{"formula": "aqueous species B(C2H4NO2)(OH)3⁻", "case": "tetrahedral, singlet, ligand bound by 1 amine N; ligand, in any protonation state: glycinate", "xc": "ωB97M-V/SMD//B3LYP-D4 with no outer waters", "Wiberg bond order between boron and the ligand's amine nitrogen": 0.53, "lowest B–OH WBI": 0.82, "max Wiberg BO for B–hydroxo bonds": 0.86}